First-principles data

- unterminated amorphous InGaZnO4, one impact of a neutral 25 eV H atom, perpendicular incidence, aimed 0.1 Å off the highest In atom, path 1.69 Å from O (at the top) and 0.10 Å from In (1.2 Å below the top), substrate at 0 K, at maximum force on the projectile: r2SCAN+rVV10 on r2SCAN geometries (remark: not checked against measurements; the pseudopotentials make the closest collision's repulsion too high; one trajectory, not a mean; a learned potential made the glass) PE vs. resting slab + distant projectile 24.61 eV
- p(2×1)-O/Mo(110) with O at 0.5 ML in 3-fold hollow sites, one impact of a neutral 15 eV Ar atom, incident along the normal, on a line that passes 0.97 Å from Mo 0.1 Å below the top and 1.70 Å from Mo at the top, slab at 0 K, at the moment of the greatest force on the projectile: r2SCAN+rVV10 on r2SCAN geometries (remark: not checked against measurements; one trajectory, not a mean) PE vs. resting slab + distant projectile 9.72 eV
- α-quartz SiO2(0001) with 9.7 geminal silanols per nm², after 6.3 exchanges per nm² of OH for Cl, one impact of a neutral 25 eV Ar atom, incident along the normal, aimed at a point 0.1 Å from the highest Si atom, on a line that passes 1.97 Å from Cl 2.7 Å above the top and 1.32 Å from H 1.7 Å above the top, slab at 0 K, at the moment of the greatest force on the projectile: PBEsol on r2SCAN geometries (remark: not checked against measurements; one trajectory, not a mean) PE vs. resting slab + distant projectile 10.80 eV
- pristine (-111) facet of m-HfO2, one impact of a neutral 25 eV Ne atom, 0 K slab, normal-incidence trajectory whose line lies 0.80 Å from O 1.2 Å under the top and 1.59 Å from Hf 1.2 Å under the top, taken at the projectile's force maximum: r2SCAN meta-GGA (remark: not checked against measurements; one trajectory, not a mean) PE vs. resting slab + distant projectile 10.71 eV
- Si(100)-(2×1), with one Cl on each dimer atom, one impact of a neutral 25 eV Ne atom, incident along the normal, aimed at a point 0.1 Å from the highest Si atom, on a line that passes 0.75 Å from Cl 1.9 Å above the top and 0.10 Å from Si at the top, slab at 0 K, at the moment of the greatest force on the projectile: r2SCAN+rVV10 on r2SCAN geometries (remark: not checked against measurements; one trajectory, not a mean) PE vs. resting slab + distant projectile 12.16 eV
- rearranged form of amorphous Si3N4 with F and NH, one impact of a neutral 50 eV Ar atom, incident at 30° from the normal, on a line that passes 0.63 Å from N 1.0 Å below the top and 1.27 Å from H 0.8 Å below the top, slab at 0 K, at the moment of the greatest force on the projectile: PBEsol on r2SCAN geometries (remark: not checked against measurements; one trajectory, not a mean; a learned potential made the glass) PE vs. resting slab + distant projectile 13.12 eV
- initially bare Cu(111) after adding 9.1 Cl per nm², one impact of a neutral 15 eV Ar atom, normal incidence, aimed at a point 0.1 Å from the middle of the widest gap between the top atoms, trajectory passing 0.09 Å from a Cu atom 0.5 Å below the top and 1.39 Å from a Cu atom 2.5 Å below the top, slab at 0 K, at peak force on the projectile: r2SCAN+rVV10 on r2SCAN geometries (remark: not checked against measurements; one trajectory, not a mean) PE vs. resting slab + distant projectile 10.00 eV
- amorphous Al2O3 bearing F, in a rearranged configuration, one impact of a neutral 35 eV Ar atom, θ_i = 0°, b = 1.32 Å from F at +0.7 Å and 1.45 Å from Al at −0.5 Å relative to the top, T_slab = 0 K, at max force on the projectile: r2SCAN meta-GGA (remark: not checked against measurements; one trajectory, not a mean; a learned potential made the glass) PE vs. resting slab + distant projectile 10.70 eV
- monolayer of WSe2, one impact of a neutral 25 eV Kr atom, incident along the normal, on a line that passes 0.51 Å from Se at the top and 1.48 Å from W 1.7 Å below the top, slab at 0 K, at the moment of the greatest force on the projectile: PBEsol on r2SCAN geometries (remark: not checked against measurements; one trajectory, not a mean) PE vs. resting slab + distant projectile 12.11 eV
- pristine Si0.5Ge0.5(100) in the p(2×2) asymmetric-dimer configuration, one impact of a neutral 35 eV Ar atom, incident along the normal, aimed at a point 0.1 Å from the highest Si atom, on a line that passes 0.10 Å from Si 0.9 Å below the top and 1.97 Å from Ge 3.1 Å below the top, slab at 0 K, at the moment of the greatest force on the projectile: r2SCAN meta-GGA (remark: not checked against measurements; one trajectory, not a mean) PE vs. resting slab + distant projectile 16.82 eV
- W(110) without adsorbates, one impact of a neutral 50 eV Ar atom, snapshot at maximum force on the projectile, 55° off normal, 0 K slab, initial line of flight 1.28 and 1.59 Å from two outermost-layer W atoms: r2SCAN meta-GGA (remark: not checked against measurements; one trajectory, not a mean) PE vs. resting slab + distant projectile 13.79 eV
- single layer of MoS2, one impact of a neutral 25 eV Ne atom, normal incidence, aim line 1.44 Å off one topmost S and 1.89 Å off a second topmost S, 0 K, frame of greatest force on the projectile: PBEsol on r2SCAN geometries (remark: not checked against measurements; one trajectory, not a mean) PE vs. resting slab + distant projectile 7.04 eV
- Al(100) without adsorbates, one impact of a neutral 50 eV Ar atom, perpendicular incidence, nominal impact point 0.1 Å from the topmost Al, incidence axis 0.10 Å from Al in the top layer and 1.90 Å from Al 2.1 Å below that layer, T_s = 0 K, evaluated at the projectile's force maximum: r2SCAN+rVV10 on r2SCAN geometries (remark: not checked against measurements; one trajectory, not a mean) PE vs. resting slab + distant projectile 20.86 eV
- bare Ru(0001), one impact of a neutral 35 eV Ar atom, incident along the normal, on a line that passes 0.77 Å from Ru at the top and 1.30 Å from Ru 2.0 Å below the top, slab at 0 K, at the moment of the greatest force on the projectile: r2SCAN meta-GGA (remark: not checked against measurements; one trajectory, not a mean) PE vs. resting slab + distant projectile 20.91 eV